{"compound": "Ni₃FeCo₄", "space_group": "P6̄m2, No. 187", "method": "WC", "remark": "doubtful: it includes the strain energy of another functional's geometry", "formation enthalpy [eV atom⁻¹]": -0.01}
{"compound": "Hf5Co4Zn", "space_group": "P4/mmm", "method": "MACE-MPA-0 (machine-learned potential)", "formation enthalpy [eV atom⁻¹]": -0.35}
{"compound": "NiRu₄Y₅", "space_group": "P4/mmm, No. 123", "method": "PBEsol", "formation enthalpy [eV atom⁻¹]": -0.28}
{"compound": "Sn₃ZnPd₄La₄", "space_group": "Pm, No. 6", "method": "rev-vdW-DF2", "remark": "doubtful: it includes the strain energy of another functional's geometry", "formation enthalpy [eV atom⁻¹]": -0.80}
{"compound": "ZrLaSbO₆", "space_group": "P312, No. 149", "method": "HSE06", "formation enthalpy [eV atom⁻¹]": -2.78}
{"compound": "HfY₄N₅", "space_group": "I4/m, No. 87", "method": "PET-OMAD-S (machine-learned potential)", "formation enthalpy [eV atom⁻¹]": -1.92}
{"compound": "Rb₂GeClI₃", "space_group": "Immm, No. 71", "method": "HSE06", "formation enthalpy [eV atom⁻¹]": -1.23}
{"compound": "ReMnK₂F₁₂", "space_group": "R3̄m, No. 166", "method": "PBEsol", "formation enthalpy [eV atom⁻¹]": -2.39}
{"compound": "BiAgBaSe₃", "space_group": "P2₁/m, No. 11", "method": "WC", "remark": "doubtful: it includes the strain energy of another functional's geometry", "formation enthalpy [eV atom⁻¹]": -0.97}
{"compound": "Al₂MnTi", "space_group": "P4/mmm, No. 123", "method": "r²SCAN", "formation enthalpy [eV atom⁻¹]": -0.39}
{"compound": "Cd4ZnO5", "space_group": "R3m", "method": "r²SCAN", "formation enthalpy [eV atom⁻¹]": -1.22}
{"compound": "In₂Au₃Ag₃", "space_group": "C2, No. 5", "method": "MACE-MPA-0 (machine-learned potential)", "formation enthalpy [eV atom⁻¹]": -0.12}